DFT results

According to DFT-r2SCAN, LaMnSi₂ [Cmcm, orthorhombic] has an interband imaginary permittivity ε″ at 0.5 eV of 53, an interband imaginary permittivity ε″ at 0.75 eV of 41, an interband imaginary permittivity ε″ at 1 eV of 32, an interband imaginary permittivity ε″ at 1.25 eV of 24, an interband imaginary permittivity ε″ at 1.5 eV of 24 and an interband imaginary permittivity ε″ at 2 eV of 21.
At the DFT-r2SCAN level, Au₄La₂SbSn [P3̄m1, trigonal] shows an interband imaginary permittivity ε″ at 0.5 eV of 72, an interband imaginary permittivity ε″ at 0.75 eV of 53, an interband imaginary permittivity ε″ at 1 eV of 30, an interband imaginary permittivity ε″ at 1.25 eV of 21, an interband imaginary permittivity ε″ at 1.5 eV of 19 and an interband imaginary permittivity ε″ at 2 eV of 17.
According to DFT-r2SCAN, La₃Ni₈Y [R3m, rhombohedral] has an interband imaginary permittivity ε″ at 3 eV of 19 and an interband imaginary permittivity ε″ at 5 eV of 7.8.
At the DFT-r2SCAN level, Al₃PdSr₂ [R3̄m, rhombohedral] shows an interband imaginary permittivity ε″ at 3 eV of 6.0 and an interband imaginary permittivity ε″ at 5 eV of 6.4.